Calculated properties

compound & symmetry & functional & net spin moment [μ_B/atom] \\
\hline
Hf2Mn3Fe & R-3m & vdW-DF-cx & 0.50 \\